DFT results

| compound | system | functional | remark | ¹¹⁵In NQCC (C_Q) [MHz] | EFG asymmetry parameter η |
|---|---|---|---|---|---|
| InGaZnO4 (amorphous, low density, 5.53 g/cm³) | In atom (neighbours O at 2.06, 2.07, 2.11 and 2.38 Å; H at 1.99 Å; nearest metal Zn at 3.21 Å; 1.99 Å from the defect) at interstitial H (charge -1; as H on metal; nearest metals In at 2.0 Å, In at 2.0 Å, Zn at 2.4 Å, Zn at 2.9 Å and In at 3.1 Å) | LAK on r²SCAN geometries | such values missed their lab check, which had only other elements; a learned potential made the glass; usually not the lowest form at this charge | -254 | 0.70 |